powellite (CaMoO<sub>4</sub>) (biaxially strained by -0.8% in the (100) plane) was studied in BEEF-vdW, where its average electron effective mass equals 2.64 m_0. Within EV93, triclinic C<sub>8</sub>H<sub>6</sub>Cl<sub>4</sub> (space group P-1) (remark: doubtful) is found to have an average electron effective mass of 2.96 m_0.